First-principles data

TASK on r2SCAN geometries run on 3C-SiC (F-43m) with Mn on 3.12% of the C sites (1.5×10²¹ cm⁻³), periodic array of neutral dopants, at the undoped r2SCAN lattice, site symmetry m, no spin-orbit coupling (remark: not checked against measurements; another form is close in energy, and other methods may prefer it) finished: centroid of the majority-spin Mn d resonance in the conduction band, measured from the valence band maximum = 3.90 eV, majority-spin conduction-band Mn d level, bottom relative to E_VBM = 3.07 eV, majority-spin Mn d CB resonance, upper edge above Ev = 4.69 eV, majority-spin CB Mn d level occupation = 0.0 %, localization on Mn of the majority-spin Mn d level in the CB = 33 %
HSE06 hybrid DFT run on tin on the silicon site near the SiO2/Si3N4 interface, 1.2 Å into the amorphous SiO2 from interface 2, at a site bonded to 1 N + 3 O (remark: one site in one model; this method missed its lab check) finished: isotropic hyperfine coupling constant A_iso of the 119Sn nucleus with the most spin density, charge state -1 = -14859.4 MHz
transition-state theory on RPBE with r2SCAN+rVV10's prefactor run on isolated Ru adatom at the B-type step (triangular microfacet) on Ag(111) (remark: the same calculation in r2SCAN+rVV10 missed its lab check on barriers; the adatom is metastable, as it's lower once it enters or rearranges the surface; the prefactor is assumed, and may be tenfold off; only a scale, as the barrier is under 3 kT) finished: exchange rate per path for step descent at 25 °C = 1.1e+12 s⁻¹, exchange rate per path for step descent at 100 °C = 1.2e+12 s⁻¹, exchange rate per path for step descent at 250 °C = 1.3e+12 s⁻¹, exchange rate per path for step descent at 400 °C = 1.4e+12 s⁻¹
binary-encounter-Bethe (BEB) theory on G0W0 levels//ωB97X-D3(BJ) run on gaseous Ru(dmbd)(CO), name: carbonyl(2,3-dimethylbutadiene)ruthenium (remark: not checked against measurements) finished: electron-impact ionisation rate coefficient for Maxwellian electrons at kT = 2 eV = 1.6e-15 m³/s, electron-impact ionisation rate coefficient for Maxwellian electrons at kT = 3 eV = 9.2e-15 m³/s, electron-impact ionisation rate coefficient for Maxwellian electrons at kT = 5 eV = 4.7e-14 m³/s, electron-impact ionisation rate coefficient for Maxwellian electrons at kT = 10 eV = 2.1e-13 m³/s
ωB97M-V/SMD//B3LYP-D4 run on Ge–N bond-breaking step in wet etching of surface-oxidized germanium nitride by aqueous H2O2 (GeF3-NHGe(OH)3 cluster, no O–O scission), 3 further explicit waters, etchant at 1 mol/L, associative path (remark: this method missed its lab check; no saddle was found, so a constrained structure stands in for it) finished: electronic energy of the sixth transition state relative to the separated reactants, Ge-N breaks = -68.3 kJ mol⁻¹
r2SCAN+rVV10 with HSE06 band edges run on GaAlSb2 in P-4m2, Ru substituting for Ga (RuGa), an ordered alloy, with the pure elements as reservoirs (remark: not checked against measurements) finished: E_form (EF at midgap) = 2.39 eV, lowest-formation-energy charge state at midgap = 1 e
r2SCAN with a full core hole run on amorphous GaZnO_x (Ga/Zn = 2/1), O atom (neighbours Ga at 1.85 Å (which has 4 O), Ga at 1.91 Å (4 O), Zn at 2.07 Å (4 O), Zn at 2.36 Å (5 O)), defect-free, quenched sample 3, 1 eV broadening, energy scale calibrated to ZnO's measured peak (remark: such values missed their lab check; a learned potential made the glass) finished: oxygen K-edge photoabsorption onset (defined by σ reaching 0.25 Mb) = 532.82 eV, absorption-weighted mean photon energy ⟨E⟩ at the O K edge from 528 to 548 eV = 538.53 eV, photon energy of the 1st of 2 absorption maxima at the oxygen K edge = 534.5 eV, energy of the 2nd of 2 peaks in the O K-edge XANES = 543.1 eV
r2SCAN meta-GGA run on an O vacancy near the interface of amorphous ZrO2 on amorphous SiO2, 3.0 Å into the amorphous ZrO2 from interface 2, at a site bonded to 4 Zr (remark: one site in one model; a metastable level in HSE06; the glass itself may hold the carrier; the same calculation in HSE06 missed its lab check) finished: (+1/0) charge transition level above the VBM of amorphous ZrO2 = 3.60 eV
r2SCAN+rVV10 run on α-cristobalite SiO2(101) slab bearing 4.9 single silanols (≡Si-OH) per square nanometer of surface, band of the C-O stretch of O bonded to C and Hf (mixed with the rock of CH3 bonded to C; the lower in wavenumber of 2 such; 2 modes per cell) at the reacting site after the step O-H* + Hf(OiPr)4 → O-Hf(OiPr)3* + iPrOH, 1.6 nm² cell (remark: the product may have lower forms) finished: bond length averaged over the stretching bonds = 1.425 angstrom, Cartesian interatomic force constant along the bond = 16.6 eV/Å², portion of the band attributable to the stated motion = 40 %
r2SCAN meta-GGA run on HfN (hafnium mononitride) in Fm-3m, Fe_i diffusion finished: Bader charge of Fe in the lowest-energy configuration = -1.45 e, Fe magnetic moment in the lowest-energy configuration = 0 μ_B, relaxation volume Ω_rel of the lowest-energy state = 21.3 Å3, minimum Fe-N distance in the ground state = 1.79 angstrom, minimum Fe-Hf distance in the ground state = 2.28 angstrom
LAK ΔSCF on r2SCAN geometries run on amorphous In-Ga oxide (In:Ga = 3:1), In atom (neighbours O at 2.07, 2.12, 2.25, 2.25 and 2.35 Å; nearest metal Ga at 3.24 Å; 3.9 Å from the defect) at an O vacancy (charge +2; the missing O was bonded to 2 In and 1 Ga; nearest metals Ga at 2.0 Å, In at 2.5 Å, In at 3.0 Å, In at 3.2 Å and Ga at 3.4 Å) (remark: not checked against measurements; a learned potential made the glass; includes a lasting rearrangement of the glass; without the cell's charged background, about 0.2 eV higher per unit of positive charge) finished: ΔEB(In 3d) with respect to the pristine-film In average = 0.52 eV
PBEsol on HSE06 geometries run on corundum (aluminium oxide), defect pair of C substituting for O and Ga substituting for Al (CO–GaAl), charge +1, spin 1/2, about C1 symmetry, nucleus: Al with 5 O at 1.87 to 2.01 Å and 1 C at 1.94 Å, 1.94 Å from the atom with the most spin (remark: this charge is never the stable one; the isotropic part lacks core polarization) finished: isotropic ²⁷Al HFCC = -27.3 MHz, ²⁷Al dipolar hyperfine coupling b (A∥ = a_iso + 2b) = 0.82 MHz